Calculated properties

Crystal & Space group & System & Theory & Remark & Result \\
\hline
sapphire (aluminum(III) oxide) & - & N$_{i}$ center, charge +2, spin 1/2, about C1 symmetry, nucleus: Al with 6 O at 1.79 to 2.13 Å, 2.91 Å from the atom with the most spin & HSE06 & a lower, rearranged state exists & ²⁷Al C$_Q$ 7.55 MHz; η 0.50; net unpaired spin inside the atomic Voronoi polyhedron 0.006 electrons; s-orbital spin population in the atom's PAW sphere 0.002 electrons; local p-channel spin population (PAW-sphere projection) 0.002 electrons; d-orbital spin population in the atom's PAW sphere 0.001 electrons \\
wurtzite AlN & P63mc & P on Al's site, charge +1, spin 1/2, about Cs symmetry, nucleus: Al with 4 N at 1.87 to 1.93 Å, 3.18 Å from the atom with the most spin & DD-PBE0 on HSE06 geometries & this charge is never the stable one & ²⁷Al C$_Q$ 4.29 MHz; net unpaired spin inside the atomic Voronoi polyhedron 0.026 electrons \\